Crystal, Space group, Functional, Plasma frequency [eV], Rms Fermi velocity [×10⁵ m/s], Resistivity times mean free path [×10⁻¹⁶ Ω m²], Lowest plasma frequency [eV], Highest plasma frequency [eV], Resistivity times mean free path along best axis [×10⁻¹⁶ Ω m²]
LaPtZnAl2, P4/nmm, DFT-r2SCAN, 4.40, 5.25, 14.6, 2.97, 4.97, 11.5
InSbSn, "P6_3mc, #186", r2SCAN+rVV10, 5.08, 8.89, 17.8, 4.89, 5.45, 15.7
S4Ta3, "C2/m, #12", DFT-r2SCAN, 2.45, 3.10, 27.5, 1.54, 3.32, 15.6
AsC2Ti4Zn, "P-6m2, #187", DFT-r2SCAN, 3.57, 3.01, 13.0, 2.07, 4.12, 10.2
BaCuSn2Zn, "I-4m2, #119", DFT-r2SCAN, 4.48, 7.33, 18.9, 4.02, 4.69, 17.9
Cr2RhC, R3m, DFT-r2SCAN, 3.47, 2.46, 10.9, 2.38, 3.91, 9.02
AlCoNi6, "P4/mmm, #123", DFT-r2SCAN, 4.67, 3.68, 10.9, 4.07, 4.95, 9.83
InSbSc2, "I-4m2, #119", DFT-r2SCAN, 3.26, 4.53, 22.1, 2.66, 3.52, 19.0
Ag3La4O4S4, "I-42m, #121", DFT-r2SCAN, 1.35, 1.88, 52.8, 0.68, 1.58, 38.7
AuCaMg3, "P2_1/m, #11", DFT-r2SCAN, 4.75, 6.28, 14.8, 4.09, 5.73, 10.7
Al3SrZn, "I-4m2, #119", DFT-r2SCAN, 4.63, 8.83, 21.7, 3.02, 5.25, 17.6
Ba2Ge3In5, "P-4m2, #115", DFT-r2SCAN, 4.10, 7.52, 23.9, 0.99, 4.97, 16.4
In2Rh4YZn, "P4/mmm, #123", DFT-r2SCAN, 3.51, 6.88, 28.7, 3.46, 3.54, 28.7
Ca4GaPd3, "Pmm2, #25", DFT-r2SCAN, 3.22, 5.51, 27.9, 2.06, 3.89, 20.6
PdSc6Zn3, "P2_1/m, #11", DFT-r2SCAN, 1.64, 1.67, 33.5, 1.43, 1.79, 28.3
BiSc5Sn2, "I4/mcm, #140", DFT-r2SCAN, 2.07, 2.21, 28.1, 1.70, 2.23, 25.6